Calculated properties

Crystal; Space group; Case; Method; Result
Rh5Sb3; No. 65; -; rev-vdW-DF2; near-Fermi-level density of states (DOS, window half-width ≈ 0.2 eV) 0.896 states/eV per atom
TaPdTe3S; No. 8; constrained to the PtPdTe3S lattice; rev-vdW-DF2; near-Fermi-level density of states (DOS, window half-width ≈ 0.2 eV) 0.648 states/eV per atom
Fr2CuCl5; No. 123; -; r2SCAN; "near-Fermi-level density of states (DOS, window half-width ≈ 0.2 eV) 0.366 states/eV per atom; spin polarization near the Fermi level 62.97 %; maximum local spin moment 0.562 μB"
W3TiC4; P-6m2; -; mBEEF; "near-Fermi-level density of states (DOS, window half-width ≈ 0.2 eV) 0.319 states/eV per atom; spin polarization near the Fermi level 34.05 %; maximum local spin moment 0.468 μB"
AuGeAs2; C2/m; at 10 GPa; r2SCAN-L; "near-Fermi-level density of states (DOS, window half-width ≈ 0.2 eV) 0.334 states/eV per atom; average electron speed at the Fermi level 9.469 10⁵ m/s"
MgPbSSe; No. 123; constrained to the MgCdSSe lattice; MS-B86bl; near-Fermi-level density of states (DOS, window half-width ≈ 0.2 eV) 0.018 states/eV per atom
TeS3; No. 167; -; TM; near-Fermi-level density of states (DOS, window half-width ≈ 0.2 eV) 0.442 states/eV per atom
TiNb3C2P2; No. 156; -; LDA; near-Fermi-level density of states (DOS, window half-width ≈ 0.2 eV) 0.270 states/eV per atom
LaZr5Al4; P4/mmm; -; HISS; near-Fermi-level density of states (DOS, window half-width ≈ 0.2 eV) 0.603 states/eV per atom
V6InSb; No. 200; -; HSEsol+SOC; near-Fermi-level density of states (DOS, window half-width ≈ 0.2 eV) 0.847 states/eV per atom
γ-molybdenum monocarbide; No. 187; -2% biaxial strain parallel to (0001); WC+SOC; "near-Fermi-level density of states (DOS, window half-width ≈ 0.2 eV) 0.212 states/eV per atom; average electron speed at the Fermi level 5.503 10⁵ m/s"
SrPdAuSi2; I-4m2; +2.4% uniaxial strain along [110], other dimensions held; r2SCAN; "near-Fermi-level density of states (DOS, window half-width ≈ 0.2 eV) 0.416 states/eV per atom; strain energy Es 4.435 meV atom⁻¹; σ_uniaxial (tensile > 0) 3.028 GPa"
Ti4CAs2N; No. 164; constrained to the Ti4CSb2N lattice; PBEsol; near-Fermi-level density of states (DOS, window half-width ≈ 0.2 eV) 0.595 states/eV per atom
Ta2AuAl; No. 35; -; TM; "near-Fermi-level density of states (DOS, window half-width ≈ 0.2 eV) 0.510 states/eV per atom; average electron speed at the Fermi level 3.976 10⁵ m/s"
cubic Laves phase NbCr2; -; -2.4% axial strain in the [110] direction; SCAN; near-Fermi-level density of states (DOS, window half-width ≈ 0.2 eV) 1.029 states/eV per atom
LaRu2Zn2C; No. 123; -; r2SCAN; near-Fermi-level density of states (DOS, window half-width ≈ 0.2 eV) 0.470 states/eV per atom